DFT results

| Crystal | System | Method | Remark | Bader charge of Co (ground state) [e] | Bader charge of Co (with the core hole, counting its charge) [e] |
|---|---|---|---|---|---|
| clean CoSi2(111) with the surface stacking sequence Si/Co/Si | surface Co atom (bonded to 7 Si, and to Al of the adsorbate; 0.6 Å below the adsorbate-free surface's top heavy atom) beside intact adsorbed AlMe2(OiPr), θ = 0.91 nm⁻² | r²SCAN on r²SCAN+rVV10 geometries | at best metastable, as a reacted form is lower | -1.52 | -1.17 |